DFT results

Compound; Space group; Method; Enthalpy of formation [eV/atom]
CrCsF3; P3121, trigonal; r2SCAN+U; -2.85
Rb2MgNi2Se4; Fmmm; r2SCAN+rVV10; -0.87